formula  space group  case  measured  theory  remark  result
PrMg2Rh2Zn2  P4_2/mnm  -  -  r²SCAN  -  ΔHf -0.48 eV atom⁻¹
Cs3CuC4  R-3m  -  -  HSE  -  computed Eg^dir 3.90 eV
TiCoBi  F-43m  -  -  the RPA on formation and cohesion (on PBEsol's orbitals)  -  RPA atomization energy per atom 4.10 eV atom⁻¹
Ti2ClF5  Amm2  -  -  r2SCAN+rVV10  -  magnetic moment per atom 0.00 Bohr magnetons per atom
Sr2FeMoO6  I4/mmm  -  saturation moment per atom 0.3 μB (double perovskite, polycrystal, reduced by Fe/Mo antisite disorder)  r2SCAN+U  the magnetic order is undecided  maximum local magnetic moment 3.93 μ_B; magnetization 0.38 T; abs(P(EF)) 100 %; E(lowest non-FM order) − E(FM) -66 meV per magnetic atom
gamma-MnO2  C2/m  element: Li  -  r2SCAN+U  -  computed energy gap Eg of the lithium-filled host 0.67 eV
K2AgCuF6  P4/mmm  -  -  r²SCAN  the magnetic order is undecided  magnetic moment per atom 0.11 Bohr magnetons per atom
Li2CrTi3O8  P2_1/c  -  -  r2SCAN+U  -  density ρ 3.81 g/cm^3; signed distance to the hull of all other phases (positive above) -2 meV atom⁻¹
Mn2TiO4  Imma  -  Mn2TiO4 (α, P4122): ordered moment 4.9 μB (for Mn, Mn I site, neutron diffraction); Mn2TiO4 (β, Fd-3m): saturation moment per atom 0.071 μB  r2SCAN+U  -  maximum local magnetic moment 4.15 μ_B; magnetization 0.00 T; E(lowest non-FM order) − E(FM) -43 meV per magnetic atom
LaPd5Au2  P4/mmm  -  -  r²SCAN  -  ΔHf -0.44 eV atom⁻¹
CuFe2O4  Cm  -  CuFe2O4 (tetragonal spinel, I41/amd): density 5.35 g/cm³ (X-ray density)  r²SCAN  -  density ρ 5.42 g/cm^3; signed distance to the hull of all other phases (positive above) 79 meV atom⁻¹; atomisation energy per atom 4.86 eV atom⁻¹; DOS at EF 0.14 per eV per atom
Rb3(BF4)(BH4)2  Imm2  -  -  r2SCAN+D3  -  computed band gap Eg 6.70 eV
La4Cu2O4S3  I4/mmm  -  -  r2SCAN+rVV10  -  volume per atom 17.7 Å³/atom
LiFeRuO4  Cm  -  -  r2SCAN+U  -  maximum local magnetic moment 3.90 μ_B; magnetization 0.32 T; abs(P(EF)) 100 %; E(lowest non-FM order) − E(FM) -99 meV per magnetic atom
NaSrBi  Pnma  -  -  r2SCAN+rVV10  -  magnetic moment per atom 0.00 Bohr magnetons per atom
C3H6PN  P2_1/m  -  -  r2SCAN+D4  -  computed band gap Eg 4.31 eV
LiAlTe2  Pna2_1  -  -  HSE  -  computed band gap Eg 3.13 eV
AgAlGeTe4  I-4  -  -  HSEsol  -  volume per atom 30.3 Å³/atom
K2CaBeF6  Fm-3m  -  -  HSE  -  computed Eg^dir 9.61 eV
Ce2MgFe2  P4/mbm  -  -  r²SCAN  -  density ρ 6.24 g/cm^3; signed distance to the hull of all other phases (positive above) 187 meV atom⁻¹; atomisation energy per atom 3.63 eV atom⁻¹; DOS at EF 1.12 per eV per atom
RbOsO3F3  R3  -  -  HSE  -  computed band gap Eg 4.22 eV
KLiCd3S4  I-4m2  -  -  HSEsol  -  ΔHf -0.83 eV atom⁻¹
HgTaO3  P-31m  -  -  r2SCAN+rVV10  -  ΔHf -2.24 eV atom⁻¹
Na2Lu5Au3O10  R-3m  -  -  HSE  -  computed band gap Eg 3.60 eV